Calculated properties

O3-LiO₂V; PBE+U; electronic permittivity: 5.23; lowest optical vibration at Γ: 205 cm⁻¹; highest vibration at Γ, with the longitudinal shift: 656 cm⁻¹
trigonal cesium platinum oxide (CsPt₂O₃) (P-3m1); r2SCAN meta-GGA; electronic permittivity: 5.58
tetragonal BeF₄O₄P₂ (I4₁22); r2SCAN meta-GGA; electronic permittivity: 1.47
monoclinic GaLiO₆Si₂ (Cc); r2SCAN meta-GGA; electronic permittivity: 1.98; lowest optical vibration at Γ: 31 cm⁻¹; highest vibration at Γ, with the longitudinal shift: 1182 cm⁻¹
orthorhombic F₂O₅Si₃ (Ama2); r2SCAN meta-GGA; electronic permittivity: 1.62; lowest optical vibration at Γ: 27 cm⁻¹; highest vibration at Γ, with the longitudinal shift: 1226 cm⁻¹
cubic beryllium cobalt oxide (BeCo₂O₄) (Fd-3m); r2SCAN meta-GGA; electronic permittivity: 6.46; lowest optical vibration at Γ: 261 cm⁻¹; highest vibration at Γ, with the longitudinal shift: 773 cm⁻¹
orthorhombic As₂Se₂Te (Cmc2₁); r2SCAN meta-GGA; electronic permittivity: 10.59
BOF (Pmn21); r2SCAN meta-GGA; electronic permittivity: 2.30
tetragonal sodium zinc phosphide (NaZnP) (P4/nmm); r2SCAN meta-GGA; electronic permittivity: 7.82